DFT results

orthorhombic BiCrO4 (Cmcm, #63) / PBE / electronic density of states near the Fermi level (within about 0.4 eV) 0.311 states/eV per atom / spin polarization P close to the Fermi level 91.01 % / largest local magnetic moment (spin contribution) 1.221 μB